Calculated properties

Dy6IrSe5 (space group #12) by r²SCAN -> phonon-limited resistivity at 300 K 127.7 μΩ cm
Ti4CN (space group #74) by r2SCAN+rVV10 -> width of the hyperbolic range of photon energy 0.00 eV, chroma C* 14, lightness L* 78, redness a* -2, yellowness b* 14, least plasma energy over polarisations 2.81 eV
Zr3O (space group #167) by r²SCAN -> width of the hyperbolic range of photon energy 0.00 eV, chroma C* 3, lightness L* 78.1, redness a* 0.00, yellowness b* 3, least plasma energy over polarisations 1.78 eV
SrGe2O5 (space group #64) by DD-r2SCANH with spin-orbit coupling -> calculated band gap 5.57 eV